| Compound | Symmetry | System | Method | Remark | Result |
|---|---|---|---|---|---|
| O1 Sc1 Ti1 | P4/nmm | - | r2SCAN | - | E<sub>f</sub> -2.1 eV/atom |
| Br6 K1 Pb1 Tl1 | P312 | - | SevenNet-l3i5+D3(BJ) (machine-learned potential) | without LO-TO splitting | highest Γ-point phonon frequency 137 cm⁻¹ |
| YInCO | P63mc | - | PBEsol | - | wavenumber of the lowest-lying optical phonon at the Brillouin zone centre (negative if imaginary) 56.41 cm⁻¹ |
| RbKSb2S4 | C2 | +1.6% biaxial strain in the (001) plane | PET-OMat-S+D3(BJ) (machine-learned potential) | - | wavenumber of the lowest-lying optical phonon at the Brillouin zone centre (negative if imaginary) 43.43 cm⁻¹ |